We ran rev-vdW-DF2 on flake-C10 adsorbed on Ir(211) (flake-C10: two fused rings of six bare carbon atoms) and found that its shortest C–Ir bond length between adsorbate and surface is 1.97 Å and its longest carbon-carbon bond length in the adsorbate is 1.48 Å.